{"formula": "single Au atom adsorbed on the bare (1̄11) surface of monoclinic HfO₂", "xc": "PBEsol", "remark": "the same calculation in r2SCAN+rVV10 missed its lab check on metal adatoms", "adatom adsorption energy, E_ads = E(slab+atom) − E(slab) − E(atom) [eV]": -1.246}
{"formula": "alpha-quartz SiO₂", "sg": "#154", "case": "(N_O + Fᵢ) complex, M_tot = 1 μ_B at q = +1, M_tot = 0 μ_B at q = 0", "xc": "HISS", "remark": "such barriers missed their lab check, and real ones can be far lower", "classical hole-capture energy barrier from the crossing of the configuration-coordinate curves, initial charge 0 [eV]": 0.10, "nonradiative hole capture barrier in the Marcus approximation, charge state 0 before capture [eV]": 0.07}